Calculated properties

orthorhombic Pt₃Ti₅ (Cmmm); DFT-r2SCAN; formation energy -0.8 eV per atom